Calculated properties

an O vacancy with added N near the interface of amorphous ZrO2 on amorphous Al2O3, 0.1 Å into the amorphous Al2O3 from interface 1 by HISS (remark: one site in one model; the defect moves or rebonds away from this site; a lower structure may be missing; not checked against measurements) -> binding energy (positive if bound) relative to a free N atom (Fermi level at mid-gap of amorphous ZrO2) 1.56 eV
bixbyite In<sub>2</sub>O<sub>3</sub>, Mn dopant on an In site, indium site with C2 site symmetry, charge +2, 2 unpaired electrons by DFT-r2SCAN (remark: sensitive to a small gap between the defect's levels) -> on-site force constant of Mn (softest direction) 18.6 eV/Å², on-site force constant of Mn (intermediate direction) 23.9 eV/Å², on-site force constant of Mn (stiffest direction) 24.6 eV/Å²
thermal Ir ALD (CpIr(COD) + O<sub>3</sub>) on Ir(211), doses: 10 Pa for 2 s then 100 Pa for 10 s, with 5 s purges, cod: 1,5-cyclooctadiene by a mean-field microkinetic model on rev-vdW-DF2 (worse than guessing on published processes) (remark: this model missed its lab check; every site acts as a step edge in the model; the precursor already loosens a ligand as it lands; the model has no sink for the precursor's carbon, so any that stays limits growth; crowding rests on a rough rule; saturation is unsure, as dense layers rebuild the surface; self-limited growth) -> net Ir growth per cycle (300 °C) 1.6 atoms/nm²
bilayer of a-SiO<sub>2</sub> on top of a-InGaZnO<sub>4</sub>, Ga atom (bonded to 4 O at 1.86 to 2.02 Å and 1 F at 1.97 Å; bonded to the added F; 2.4 Å into the amorphous InGaZnO4 from the interface) at an O vacancy with added H and F (charge +2; 2.9 Å into the amorphous InGaZnO4 from the interface) in a stack by PBEsol ΔSCF on HSE06 geometries (remark: atoms' shifts narrowly missed their lab check; one small model of the interface; includes a wider rearrangement of the stack) -> core-level Ga 2p binding-energy shift (relative to the same atom without the defect) 0.77 eV, initial-state part of the Ga 2p shift (relative to the same atom without the defect) 0.72 eV, final-state (screening) part of the Ga 2p shift (relative to the same atom without the defect) 0.05 eV
interstitial H at the Σ3 (111)[1-10] symmetric tilt grain boundary in diamond-cubic Si, charge number -1, interfacial solute concentration of one atom per 1.16 nm^2 by DFT-HSE06 (remark: not checked against measurements; no finite-size charge correction) -> segregation energy from an interstitial site in bulk Si (negative if bound) (most stable site) -0.19 eV
cubic W (Im-3m, cubic), hafnium replacing tungsten at the pure edge (1/2)⟨111⟩ dislocation, b = 1/2⟨111⟩, ξ ∥ ⟨112⟩, (110) glide plane, defect repeated periodically every 7.7 Å along the line by DFT-PBEsol -> distance from Hf to its nearest atom (at the core) 2.78 Å, Löwdin charge of Hf (at the core) -0.01 e, distance of its best site from the core's centre 1.7 Å, excess Voronoi volume of its best site in the clean core 16.7 %
cassiterite (SnO<sub>2</sub>), Ga dopant on a Sn site next to a Sb dopant on a Sn site, minimum-energy configuration at every charge state by DFT-HSE06 (remark: not checked against measurements) -> change in formation energy at a hydrostatic volume change of -1.5% (charge 0) -145 meV, change in formation energy at a hydrostatic volume change of +1.5% (charge 0) 135 meV, change in formation energy at -2% biaxial strain in the (001) plane (charge 0) -202 meV, change in formation energy at +2% biaxial strain in the (001) plane (charge 0) 137 meV, change in formation energy at -1% strain under uniaxial stress along [100] (charge 0) -18 meV, change in formation energy at +1% strain under uniaxial stress along [100] (charge 0) 18 meV
Si dangling bond with mixed back-bonding (two O, one Si) near SiO<sub>2</sub>-covered Si(111), 1.4 Å into the amorphous SiO2 from interface 1, total charge 0, reaction: Si• + HCl → Si-Cl + H by HSE06 + transition-state theory with a kT/h prefactor (remark: one path at one site in one model; the released atom ends up bonded, not free; an end point may not be fully relaxed; more than one step, with one saddle converged; not checked against measurements) -> log10 of the zero-point-corrected reverse rate per second (at 125 °C) -4.0, log10 of the zero-point-corrected reverse rate per second (at 400 °C) 3.2
displacement of 2 H<sub>2</sub>O from aqueous [Au(C<sub>2</sub>H<sub>8</sub>NO)(OH)(H<sub>2</sub>O)<sub>2</sub>]³⁺ by one C<sub>2</sub>H<sub>7</sub>NO to form [Au(C<sub>2</sub>H<sub>7</sub>NO)<sub>2</sub>(H<sub>2</sub>O)]³⁺, ligand, in any protonation state: ethanolamine by r2SCAN-D4/SMD//B3LYP-D4 with no outer waters (remark: the same calculation in ωB97M-V/SMD missed its lab check; the method's mean absolute error on like measurements is 10.1 log units; a structure keeps a stray imaginary mode) -> log10 of the binding constant at 25 °C 19.4
a free-standing (001) film of 6 cation layers cut from polar orthorhombic (Pca21) Hf0.5Zr0.5O2, polar axis c, Hf and Zr in alternate planes, 1×2 cell, with 2 × (OH⁻ added on the positive face and H⁺ added on the negative face), doped with 1 La for Hf and 1 interstitial H per 53 Å² cell, dopants in the outermost cation layer at the polarization's positive face by r2SCAN+rVV10 (remark: not checked against measurements) -> mean change on doping in the bond vectors of cation layer 1 (counted from the polarization's positive face) 0.32 Å, mean change on doping in the bond vectors of cation layer 2 (counted from the polarization's positive face) 0.14 Å, mean change on doping in the bond vectors of cation layer 3 (counted from the polarization's positive face) 0.05 Å, mean change on doping in the bond vectors of cation layer 4 (counted from the polarization's positive face) 0.02 Å, mean change on doping in the bond vectors of cation layer 5 (counted from the polarization's positive face) 0.01 Å, mean change on doping in the bond vectors of cation layer 6 (counted from the polarization's positive face) 0.00 Å
cluster of 4 Mn atoms on Ru(0001) precovered with 0.25 ML of O at hcp sites in a (2×2) pattern by r2SCAN+rVV10 (remark: the slab's magnetism may be an artefact; this method missed its lab check; reactions weren't searched for, so a lower one may exist) -> energy of a form that breaks surface bonds, relative to the lowest intact form -2.18 eV
In(CH<sub>3</sub>)<sub>3</sub>···CH<sub>3</sub>SH precursor complex on the gas-phase protolysis pathway to In(CH<sub>3</sub>S)(CH<sub>3</sub>)<sub>2</sub> + CH<sub>4</sub>, S = 0 by ωB97X-D3(BJ) -> In-C distance (bond that the reaction breaks) 2.17 Å, In-C Mayer bond order (bond that the reaction breaks) 1.02, H-S distance (bond that the reaction breaks) 1.34 Å, H-S Mayer bond order (bond that the reaction breaks) 0.96, In-S distance (bond that the reaction forms) 2.77 Å, In-S Mayer bond order (bond that the reaction forms) 0.30
protonolysis reaction SiH<sub>2</sub>IN(CH<sub>3</sub>)<sub>2</sub>(g) + HI(g) → SiHI<sub>2</sub>N(CH<sub>3</sub>)<sub>2</sub>(g) + H<sub>2</sub>(g) by r2SCAN-D4//ωB97X-D3(BJ) (remark: the same calculation in ωB97M-V missed its lab check on activation energies) -> activation enthalpy at 298 K (from separated reactants, singlet path) 110.5 kJ/mol
baddeleyite (ZrO<sub>2</sub>), N dopant on an O site next to a Nb dopant on a Zr site, charge +1, spin 1/2, on the O site with 3 Zr at a mean 2.09 Å, about C1 symmetry, nucleus: Zr with 6 O at 2.03 to 2.27 Å and 1 N at 2.25 Å, 2.25 Å from the atom with the most spin by r2SCAN on HSE06 geometries (remark: hardly checked against measurements for such a metal; this charge is never the stable one; the isotropic part lacks core polarization; in a test radical the isotropic part was over 25% off the all-electron value) -> axial ⁹¹Zr hyperfine coupling b (A∥ = a + 2b) 0.52 MHz
tetragonal HfSiO<sub>4</sub> (I4<sub>1</sub>/amd, tetragonal), F dopant on an O site next to an Y dopant on a Hf site, charge -1, spin 1/2, about Cs symmetry, nucleus: Si with 3 O at 1.63 to 1.64 Å and 1 F at 1.95 Å, with the most spin by PBEsol on HSE06 geometries (remark: this charge is never the stable one; the isotropic part lacks core polarization) -> isotropic ²⁹Si hyperfine coupling a -603 MHz, axial ²⁹Si hyperfine coupling b (A∥ = a + 2b) -34.9 MHz
clean m-HfO<sub>2</sub>(001), C atom (bonded to O and 2 C, and to O of the surface) of intact adsorbed hexafluoroacetylacetone (enol), adsorbate coverage of 0.95 per nm² by PBEsol ΔSCF on r2SCAN+rVV10 geometries (remark: its lab check passed, but had no case like this; the surface is metastable, as it has a lower form; at best metastable, as a reacted form is lower; a bond of the surface opens) -> core-level C 1s binding energy (from the vacuum level of the adsorbate-free surface, calibrated to one measured line) 294.33 eV
transition state of the gas-phase ligand exchange W((CH3)3CN)2(N(CH3)2)2 + Si2H6 → WH((CH3)3CN)2(N(CH3)2) + CH3N(CH3)SiH2SiH3, on the singlet surface by ωB97X-D3(BJ) -> W-N distance (breaking bond) 2.14 Å, W-N Mayer bond order (breaking bond) 0.58, Si-H distance (breaking bond) 1.63 Å, Si-H Mayer bond order (breaking bond) 0.52, W-H distance (forming bond) 2.02 Å, W-H Mayer bond order (forming bond) 0.38
clean InP(001)-2×4 with mixed dimers, reaction SbH3(g) → SbH2* + H* (dissociative adsorption; SbH2 goes to the In atom and H to the P atom) at the two atoms of one dimer (bare In and bare P), periodic cell with a 2.77 nm² cross section by r2SCAN+rVV10 (remark: this method missed its lab check on barriers) -> activation barrier (from the adsorbed state) 0.74 eV, transition-state energy (relative to the separated reactants) 0.20 eV, reverse barrier 1.47 eV
wurtzite GaN with Ca on 4.17% of the cation sites and Sn on 4.17% of the cation sites, stress-free, one quasi-random Ga44Ca2Sn2N48 cell, lowest unconstrained path found for polarization reversal in 48 formula units by r2SCAN+rVV10 -> volume per cation site (at the transition state) 23.90 Å³, c/a ratio (at the transition state) 1.639, calculated band gap (at the transition state) 1.78 eV
reaction Zr(CH3)Cp2Cl* → ZrCp2Cl* + CH3* on Al-terminated D023-ZrAl3(110) by r2SCAN+rVV10//rev-vdW-DF2 (remark: this method puts whole depositions too far uphill) -> reaction energy (each species adsorbed separately) -0.55 eV
the reaction Ni(EtCp)2* → Ni(cyclo[C(CHCH3)CHCHCHCH])(EtCp)* + H* on Al/Ni-terminated NiAl(110) precovered with 1.8 CH3CH(CH2)CH3 per nm², 1.64 nm² cell by r2SCAN+rVV10//rev-vdW-DF2 (remark: the same calculation in rev-vdW-DF2 missed its lab check on clean surfaces' barriers; it binds differently on the clean surface) -> energy of the transition state less that on the clean surface, both relative to the gas 0.03 eV
*CH<sub>2</sub>CHC → *CHCHC + *H on Mo<sub>5</sub>Si<sub>3</sub>(110) (Si-terminated) by harmonic transition-state theory on rev-vdW-DF2 (remark: this method missed its lab check on barriers) -> log10 of the forward rate constant in s⁻¹ (200 °C) 0.1, log10 of the forward rate constant in s⁻¹ (300 °C) 2.4, log10 of the forward rate constant in s⁻¹ (400 °C) 4.0, log10 of the backward rate constant in s⁻¹ (300 °C, per site at unit coverages) 3.4
Sr-site co-substituted SrZrO<sub>3</sub> perovskite (1 Bi + 1 Li, 8-f.u. cell), min-energy config. found, stress = 0, SG Pm, axes a<sub>pc</sub> ≤ b<sub>pc</sub> ≤ c<sub>pc</sub> by r2SCAN+rVV10 (remark: not checked against measurements; another form of the cell is lower in this method) -> lattice constant a 4.070 Å, lattice constant b 4.087 Å, lattice constant c 4.092 Å, volume per formula unit 68.05 Å³, mean bond angle at the anions that join octahedra 152.7 degrees, largest deviation of a cell angle from 90° 0.8 degrees
indium gallium oxide (amorphous, 1 In per 1 Ga), In atom (with a share of the trapped electrons; neighbours O at 2.11, 2.14, 2.28, 2.29 and 2.47 Å; nearest metal Ga at 2.69 Å; 2.0 Å from the defect) at an O vacancy holding one H (charge -1; as H on metal; the missing O was bonded to 3 In and 1 Ga; nearest metals Ga at 1.7 Å, In at 2.0 Å, In at 2.4 Å, In at 2.7 Å and In at 2.9 Å) by LAK ΔSCF on r2SCAN geometries (remark: not checked against measurements; a learned potential made the glass; the structure isn't a minimum in HSE06; it may ionize in a larger cell; metals trap two of the electrons, and in HSE06 such forms are almost never as stable as charge +1; without the cell's charged background, about 0.2 eV higher per unit of positive charge) -> core-level In 3d binding-energy shift (relative to its element's mean in the defect-free film) -0.92 eV
O vacancy with added F near the Al<sub>2</sub>O<sub>3</sub>/Ga-terminated GaAs(001) interface, 0.1 Å into the amorphous Al2O3 from interface 1, the upper cation-terminated (001) face of GaAs against Al2O3 by TASK (remark: one site in one model; the same calculation in HSE06 missed its lab check) -> transition level above valence band of GaAs (+1/-1) 1.07 eV
(CH3)2NNH2* → CH3N(CH2)NH2* + H* on acac-precovered Rh(111) (1.9 acac/nm²), 1.57 nm² cell, acac: acetylacetonate by rev-vdW-DF2 (remark: this method missed its lab check on clean surfaces' barriers; the barrier may be too high, as the path starts above the reactants' lowest state) -> activation barrier from the adsorbed reactant 0.80 eV
substitutional Mg on the Ta site 3.7 Å below the N-terminated ε-TaN(10-11) surface by rev-vdW-DF2 -> height of Mg above the clean surface's top atoms -3.70 Å, displacement of Mg from the lattice site 0.01 Å, distance from Mg to the nearest N 2.17 Å, distance from Mg to the nearest Ta 2.91 Å, Bader charge of Mg 1.63 e, largest displacement of a host atom 0.07 Å
normal Si–Si bond plus one extra S atom near the interface of SiO<sub>2</sub> with Si<sub>0.5</sub>Ge<sub>0.5</sub>(001) pseudomorphically strained to Si, 1.6 Å from interface 1 on the Si<sub>0.5</sub>Ge<sub>0.5</sub> side by DFT-HSE06 (remark: one site in one model) -> net spin moment (charge state 0) 0.00 μB, length of the S atom's shortest bond, to Si (charge state 0) 2.116 Å, intrinsic atomic orbital (IAO) charge of the S atom (charge state 0) -0.44 e
gaseous SiCpF, name: (cyclopentadienyl)fluorosilicon by G0W0@ωB97X-D3(BJ)//ωB97X-D3(BJ) -> binding energy of occupied level 7 (counted from the highest, with levels of like energy grouped) 17.5 eV, binding energy of occupied level 8 (counted from the highest, with levels of like energy grouped) 17.9 eV, binding energy of occupied level 9 (counted from the highest, with levels of like energy grouped) 18.4 eV
beta-Ga<sub>2</sub>O<sub>3</sub> (C2/m, monoclinic), Hf dopant on a Ga site next to a Ga-site vacancy, Ga sites with 4 O ligands, mean bond length 1.84 Å, and 4 O ligands, mean bond length 1.84 Å, net spin moment 1 μB when the charge is -1 and 0 μB when it is -2, metastable geometry at charge -1 by DFT-HSE06 (remark: it has rearranged away from the named sites; one charge is never the lowest (negative U)) -> mass-weighted displacement ΔQ between the charge states (-1/-2) 2.64 amu^½ Å, largest displacement of an atom between the charge states (-1/-2) 0.14 Å
Pb adatom on a free-standing 1T-PtS<sub>2</sub> monolayer with a nearest-neighbour S divacancy across the layer, one vacancy in the top and one in the bottom face by HSE06+rVV10 on r2SCAN+rVV10 geometries (remark: the same calculation in r2SCAN+rVV10 missed its lab check; the empty opening is metastable) -> energy relative to an adatom on the pristine sheet (at its deepest site) -2.65 eV, energy relative to an adatom on the pristine sheet (at the transition state for passing through) -0.83 eV
4H-SiC:Cd (P63mc, [Cd] = 1.3×10²¹ cm⁻³, 2.78% of C sites), periodically repeated neutral dopants, h site coordinated by 4 Si, r2SCAN lattice constants of the pristine host, site symmetry 3m, no SOC by DFT-r2SCAN (remark: not checked against measurements; another form is close in energy, and other methods may prefer it) -> calculated mean energy of the Cd p level in the gap (above the valence band edge) 1.95 eV, calculated bottom of the Cd p level in the gap (above the valence band edge) 1.53 eV, calculated top of the Cd p level in the gap (above the valence band edge) 2.58 eV, filling of the Cd p level in the gap 72 %, share on Cd of the Cd p level in the gap 29 %